Calculated properties

DFT (r2SCAN) run on (11-20)-oriented rhombohedral Co2AgCu surface in R-3m, rhombohedral, 3.9 Å thick finished: work function Φ = 4.30 eV
BEEF-vdW run on hexagonal Nb4B2SnS in P-6m2, hexagonal, neutral B-on-S antisite defect (B_S), 32-atom supercell (remark: doubtful: the average over energy may be far from the value at the Fermi level itself, and can even change the other way) finished: N(E) within ~0.4 eV of EF = 0.410 states/eV per atom
hybrid DFT (HSE06) run on (0 1 0)-oriented monoclinic RuSbAs surface in P21/c, monoclinic, 6.4 Å thick finished: calculated Eg = 0.62 eV
HISS run on orthorhombic SrCrMn2F8 in Cmmm, orthorhombic (remark: not the ground state) finished: calculated Eg = 4.07 eV
DFT (PBEsol) run on (11-20)-oriented rhombohedral BaSrMgPd surface in R3m, rhombohedral, 4.6 Å thick finished: N(E) within ~0.2 eV of EF = 0.522 states/eV per atom
HISS+SOC run on (11-20)-oriented rhombohedral CsO3Br surface in R3m, rhombohedral, 9.7 Å thick (remark: doubtful: it includes the strain energy of another functional's geometry) finished: E_surf = 0.15 J m-2
PBE0 run on triclinic Rb2I2Cl11F in P1, triclinic, two solute atoms near each other (remark: doubtful: it includes the strain energy of another functional's geometry) finished: binding energy Eb of the defect pair (negative for attraction) = -0.040 eV
LDA (VWN) run on La3AuZn2 in P4/mmm finished: N(E) within ~0.2 eV of EF = 1.002 states/eV per atom
DFT (PBEsol) run on monoclinic Zn2SnSi2O8 in C2/m, monoclinic, neutral Zn-on-Si antisite defect (Zn_Si), 26 atoms per supercell, pure elements as reference (remark: doubtful) finished: defect formation energy = 5.86 eV
HSE12s run on zinc-blende SiGe in F-43m finished: calculated Eg = 1.08 eV; vs lab value: Si0.5Ge0.5 (alloy, amorphous): optical gap 1.45 eV (film, hydrogenated a-Si,Ge:H, about 50 at.% Ge, glow discharge, Tauc plot)
DFT (PBEsol) run on (1 0 0)-oriented orthorhombic Pb3O4 surface in Pbam, orthorhombic, 17.0 Å thick finished: ionization potential = 6.02 eV
DFT (r2SCAN) run on hexagonal La3MnGaS7 in P63, hexagonal (remark: not the ground state) finished: C44 = 36.02 GPa, maximum local spin moment = 4.405 Bohr magnetons, ν (Hill average) = 0.284, longitudinal sound velocity vl (polycrystalline) = 4.610 km/s, polycrystalline transverse sound velocity = 2.532 km/s, ΘD (elastic) = 294.7 K
r2SCAN+rVV10 run on rhombohedral Co3AuSb12 in R-3, rhombohedral, neutral Co-on-Sb antisite defect (Co_Sb) (next to 2 Co), 32-atom supercell finished: N(E) within ~0.4 eV of EF = 0.329 states/eV per atom, near-EF spin polarization = -2.54 %, M_tot per cell = 2.618 Bohr magnetons, maximum local spin moment = 2.079 Bohr magnetons
DFT (r2SCAN) run on rhombohedral Y8P3Te4Se in R-3m, rhombohedral, substitutional La on the Y site (La_Y) (next to 3 P and 3 Te), sublattice concentration 1/16 finished: substitutional energy = -0.08 eV
MS0 run on orthorhombic MgScPt4Si2 in Amm2, orthorhombic finished: N(E) within ~0.4 eV of EF = 0.286 states/eV per atom
DFT (r2SCAN) run on InSb5Se4Te5, neutral In-on-Te antisite (site 3 of 5) in a sheet, 30-atom cell, from the pure elements finished: defect formation energy = 1.49 eV